Calculated properties

| formula | symmetry | system | functional | remark | result |
|---|---|---|---|---|---|
| RbO₄Br | Pnma, No. 62 | neutral Br monovacancy, vs. pure elements, 48 atoms/cell | HSE06 | - | formation energy 0.25 eV |
| Rb₃ErP₂O₈ | P3̄m1, No. 164 | Rb-site Cs (12-fold site), 16.7% Cs substitution | TPSSh | - | theoretical ε(lowest unoccupied) − ε(highest occupied) 2.565 eV; cell spin magnetic moment 6 Bohr magnetons; largest atomic spin magnetic moment 2.851 Bohr magnetons |
| TiRu₄SiGe₂ | Pmmm, No. 47 | - | LDA | doubtful: it includes the strain energy of another functional's geometry | TiRu₄Si₃–TiRu₄Ge₃ mixing energy (Pmmm endmembers as reference) 13.19 meV per atom |
| Rb₄Cd₄O₂Se₃S | P1, No. 1 | - | r2SCAN | - | theoretical Eg 1.90 eV |
| BaCu2Se2 | Pnma | (010) surface, 8.3 Å film | PET-OMat-S (machine-learned potential) | - | surface formation energy 0.46 J/m2 |
| V2TaNbO8 | Immm | neutral V vacancy, 36-atom cell | r2SCAN | - | mean density of states in a window of roughly ±0.4 eV centred on EF 0.215 states/eV per atom; DOS spin polarization near EF 98.99 %; cell spin magnetic moment 7 Bohr magnetons; largest atomic spin magnetic moment 1.457 Bohr magnetons |
| Cs2AgBiI5Br | I4mm | - | r2SCAN | - | formation energy -1.19 eV/atom |
| Nb₃MoCo₈ | P3m1, No. 156 | - | PBEsol | - | mean density of states in a window of roughly ±0.4 eV centred on EF 1.513 states/eV per atom; DOS spin polarization near EF -3.77 %; G_Hill 109.7 GPa; Young's modulus (Voigt–Reuss–Hill average) 287.7 GPa; C11 422.0 GPa; C12 154.9 GPa |